Calculated properties

DFT (PBEsol) predicts that the (1 1 0) face of Ta₂Nb₂Ru (I4/mmm) (slab thickness = 4.5 Å) has a workfunction of 4.5 eV.